Computed values

GaAs, boron substituting for gallium complexed with the hydrogen interstitial (B(Ga)–H(i)), charge 0, C3v symmetry, local vibrational mode: the highest of 4, mainly a stretch of B-H by r²SCAN (remark: the harmonic and anharmonic values are both rough; the neighbours' giving way would lower it by roughly 1%) => anharmonic fundamental frequency in the independent-mode approximation 1736 cm-1, anharmonic wavenumber of the first overtone 3208 cm-1, anharmonic fundamental frequency with H replaced by D 1334 cm-1, frequency ratio r = ω_H/ω_D including anharmonicity 1.301, percentage change in wavenumber from harmonic to anharmonic -14.6 %
Si, substitutional carbon atom complexed with the hydrogen interstitial (C(Si)–H(i)), charge +1, C3v symmetry, local vibrational mode: the highest of 4, mainly a stretch of C-H by r²SCAN (remark: the neighbours' giving way would lower it by roughly 1%) => anharmonic fundamental frequency in the independent-mode approximation 2422 cm-1, anharmonic wavenumber of the first overtone 4579 cm-1, anharmonic fundamental frequency with H replaced by D 1827 cm-1, frequency ratio r = ω_H/ω_D including anharmonicity 1.325, percentage change in wavenumber from harmonic to anharmonic -8.9 %
ZnSe, nitrogen substituting for selenium complexed with the hydrogen interstitial (N(Se)–H(i)), charge 0, C3v symmetry, local vibrational mode: the highest of 4, mainly a stretch of N-H by r²SCAN => anharmonic fundamental frequency in the independent-mode approximation 3193 cm-1, anharmonic wavenumber of the first overtone 6224 cm-1, anharmonic fundamental frequency with H replaced by D 2362 cm-1, frequency ratio r = ω_H/ω_D including anharmonicity 1.352, percentage change in wavenumber from harmonic to anharmonic -4.7 %
InP, indium-site vacancy complexed with the hydrogen interstitial (V(In)–H(i)), charge -2, C3v symmetry, local vibrational mode: the highest of 3, mainly a stretch of P-H by r²SCAN => anharmonic fundamental frequency in the independent-mode approximation 2251 cm-1, anharmonic wavenumber of the first overtone 4393 cm-1, anharmonic fundamental frequency with H replaced by D 1639 cm-1, frequency ratio r = ω_H/ω_D including anharmonicity 1.374, percentage change in wavenumber from harmonic to anharmonic -4.5 %
2H-WSe2, nitrogen substituting for selenium complexed with the hydrogen interstitial (N(Se)–H(i)), 2H polytype, at the measured lattice, charge 0, C3v symmetry, local vibrational mode: the highest of 5, mainly a stretch of N-H by r²SCAN => anharmonic fundamental frequency in the independent-mode approximation 3305 cm-1, anharmonic wavenumber of the first overtone 6451 cm-1, anharmonic fundamental frequency with H replaced by D 2450 cm-1, frequency ratio r = ω_H/ω_D including anharmonicity 1.349, percentage change in wavenumber from harmonic to anharmonic -4.5 %
beta-Si3N4, phosphorus substituting for silicon complexed with the hydrogen interstitial (P(Si)–H(i)), charge 0, Cs symmetry, local vibrational mode: the highest of 3, mainly a stretch of N-H by r²SCAN => anharmonic fundamental frequency in the independent-mode approximation 3512 cm-1, anharmonic wavenumber of the first overtone 6890 cm-1, anharmonic fundamental frequency with H replaced by D 2588 cm-1, frequency ratio r = ω_H/ω_D including anharmonicity 1.357, percentage change in wavenumber from harmonic to anharmonic -3.6 %
baddeleyite (ZrO2), carbon substituting for oxygen complexed with the hydrogen interstitial (C(O)–H(i)), charge +1, at a 3-fold site of O, C1 symmetry, local vibrational mode: the highest of 3, mainly a stretch of C-H by r²SCAN => anharmonic fundamental frequency in the independent-mode approximation 2986 cm-1, anharmonic wavenumber of the first overtone 5857 cm-1, anharmonic fundamental frequency with H replaced by D 2209 cm-1, frequency ratio r = ω_H/ω_D including anharmonicity 1.352, percentage change in wavenumber from harmonic to anharmonic -3.7 %
monoclinic HfO2, carbon substituting for oxygen complexed with the hydrogen interstitial (C(O)–H(i)), charge -1, at a 4-fold site of O, C1 symmetry, local vibrational mode: the highest of 2, mainly a stretch of C-H by r²SCAN => anharmonic fundamental frequency in the independent-mode approximation 2793 cm-1, anharmonic wavenumber of the first overtone 5459 cm-1, anharmonic fundamental frequency with H replaced by D 2080 cm-1, frequency ratio r = ω_H/ω_D including anharmonicity 1.343, percentage change in wavenumber from harmonic to anharmonic -4.4 %
MgO, boron substituting for magnesium complexed with the hydrogen interstitial (B(Mg)–H(i)), charge +2, Cs symmetry, local vibrational mode: the highest of 7, mainly a stretch of O-H by r²SCAN (remark: the neighbours' giving way would lower it by roughly 1%) => anharmonic fundamental frequency in the independent-mode approximation 3358 cm-1, anharmonic wavenumber of the first overtone 6512 cm-1, anharmonic fundamental frequency with H replaced by D 2484 cm-1, frequency ratio r = ω_H/ω_D including anharmonicity 1.352, percentage change in wavenumber from harmonic to anharmonic -5.5 %